DFT results

Compound; Case; Method; Remark; Rise of the SiBr3 (at 39.58 fs) [Å]; Rise of the SiBr3 (at 83.3 fs) [Å]; Rise of the SiBr3 (at 146.89 fs) [Å]; Rise of the SiBr3 (at 293.96 fs) [Å]; Rise of the SiBr3 (at 484.74 fs) [Å]
initially bare Si(100), with buckled dimers (p(2×2)), then modified (added Br: 8.5 per nm²); recoil ejection of SiBr3 from the surface, kick along the outward normal to the group SiBr3 as a whole, which has 1 Si-Si bond to the surface and whose Si lies 1.48 Å below the highest atom, 1.18 nm² cell at 0 K, one trajectory after a recoil of 2.623 eV; r2SCAN molecular dynamics; may be off, as the trajectory didn't conserve energy well; 0.520; 1.01; 1.51; 2.01; 2.51